Simulation summary

Within r2SCAN+D3(BJ)+SOC, the CaPtP (11-20) surface (space group P-6m2) (film thickness 22.1 Å) (remark: doubtful: it includes the strain energy of another functional's geometry) is found to have a surface energy of 1.5 J/m2.
Within DFT-HSE06, the (100) surface of Sc3Ir2Cu (space group Cmmm) (6.8 Å film) (remark: doubtful: it includes the strain energy of another functional's geometry) is found to have a surface energy of 1.6 J/m2.
Within DFT-r2SCAN, the (101) surface of CaCu4Zn2 (space group I4/mmm) (7.8 Å film) is found to have a surface energy of 1.4 J/m2.
the Fr2KYBr6 (110) surface (space group Fm-3m) (film thickness 16.5 Å) was studied in SG4 (remark: doubtful: it includes the strain energy of another functional's geometry), where its surface energy equals 0.1 J/m2.
Within DFT-HSE06, the Mg2ZnN2 (100) surface (space group I4/mmm) (film thickness 4.7 Å) (remark: doubtful: it includes the strain energy of another functional's geometry) is found to have a surface energy of 1.9 J/m2.
Within PET-OMat-S (machine-learned potential), the Ir3Cu4Al3 (100) surface (space group P2/m) (film thickness 16.9 Å) is found to have a surface energy of 1.7 J/m2.
Within DFT-r2SCAN, the (100) surface of CuSbSe (space group Pmn21) (7.7 Å film) is found to have a surface energy of 0.4 J/m2.
The (11-20) surface of BaCoF6 (space group R-3m) (3.6 Å film) was studied in DFT-PBEsol (remark: doubtful), where its surface energy equals 0.3 J/m2.